Simulation summary

Compound  Symmetry  Theory  Near-Fermi-level density of states (DOS, window half-width ≈ 0.2 eV) [states/eV per atom]
Ag7Pb3  C2/m  rev-vdW-DF2  0.316